diamond(111), with one H on each top C atom, after adsorbing 13.7 H per nm² (0.88 nm² cell) was studied in RPBE//r2SCAN+rVV10 (remark: a rebuilt layer, which a real surface needn't reach; r2SCAN+rVV10 missed its lab check on level shifts), where its vacuum level shift relative to the unmodified surface, referenced to the electrostatic potential deep in the slab equals -0.03 eV.
a rearranged configuration of a-Si3N4 with surface NH2 and NH after HCl adsorption at 0.9 molecules/nm² (1.16 nm² cell) was studied in r2SCAN+rVV10 (remark: a rebuilt layer, which a real surface needn't reach; one patch of a glass that a learned potential made; the starting surface has a lower form), where its vacuum level shift relative to the unmodified surface, referenced to the electrostatic potential deep in the slab equals -0.10 eV.
Within HSE06//r2SCAN+rVV10, initially bare tetragonal SrTiO3(001), SrO-ended, after replacing 2.5 O per nm² by S (1.21 nm² cell) is found to have a vacuum level shift relative to the unmodified surface, referenced to the electrostatic potential deep in the slab of 1.91 eV.